crystal; space group; method; D(E) averaged from about 0.2 eV below to about 0.2 eV above EF [states/eV per atom]; largest local spin magnetic moment μ_spin [μB]
BaMn2Pb2; I4/mmm; PBEsol; 0.412; 3.754